DFT results

With r2SCAN+rVV10, we obtain for Fm-3m Al(111) on Fm-3m Cs2ZrCl6(110), fit 2 a minimum interfacial distance of 2.95 Å and an interface dipole barrier of 0.241 eV.

Calculations on Fm-3m Pt(110) on top of Cmce LaOS(110) with r2SCAN+rVV10 (remark: this method failed a lab check: work of separation) yield an ideal work of separation (W_sep) of 1.67 J/m².

With r2SCAN+rVV10, we obtain for P6_3/mmc AuSn(10-10) on top of Pm-3m BaSnO3(110), fit 2 a minimum interfacial distance of 2.03 Å and an interface dipole barrier of -0.124 eV.

With r2SCAN+rVV10, we obtain for R-3m Bi(0001) on top of R-3c InF3(01-12) a minimum interfacial distance of 2.64 Å and an interface dipole barrier of -0.824 eV.

Calculations on the AlTi/a-HfO2 interface with r2SCAN with HSE06 band edges (remark: a learned potential made the glass; doubtful) yield a p-type SBH of 4.27 eV.

With DFT (r2SCAN), we obtain for Co3Ni (#51) (partner: MgO(001)) a W_ad on MgO(001) (r2SCAN) of 1.67 J/m² and a W_ad/W_coh on MgO(001) (r2SCAN) of 0.31.

Calculations on Im-3m Mo(110) on top of P-1 CaGe2O5(010) with r2SCAN+rVV10 (remark: this method failed a lab check: work of separation) yield an ideal work of separation (W_sep) of 2.22 J/m².

With r2SCAN with HSE06 band edges, we obtain for Sb in contact with InAs(001) (remark: this method failed a lab check: a barrier's change between two contacts on one III–V crystal; this method failed a lab check: a barrier's change between two nitrides or other such compounds on Si or Ge) an n-type SBH of -0.514 eV and a p-type SBH of 0.764 eV.

Calculations on Zr6Ni20P13 (#174) with r2SCAN+rVV10 yield an adhesion energy per unit area on Zn(0001) calculated with r2SCAN+rVV10 of 2.36 J/m².

Calculations on PbGeO4 (#60) with DFT (r2SCAN) yield a formation enthalpy of -1.41 eV/atom.

Calculations on the junction between Cd0.4375Zn0.5625Se and Zn0.25Cd0.125Mg0.625Se (substrate: InP(001)) with HSE06+SOC yield a ΔE_c (Zn0.25Cd0.125Mg0.625Se relative to Cd0.4375Zn0.5625Se) of 0.544 eV, a ΔE_v (Cd0.4375Zn0.5625Se relative to Zn0.25Cd0.125Mg0.625Se) of 0.498 eV, a calculated bandgap of Cd0.4375Zn0.5625Se of 1.78 eV and a calculated bandgap of Zn0.25Cd0.125Mg0.625Se of 2.82 eV.

With r2SCAN+rVV10, we obtain for Pbcn FeAl3Si2(001) on top of Pm-3m BaSnO3(100) (remark: this method failed a lab check: work of separation) an ideal work of separation (W_sep) of 4.12 J/m².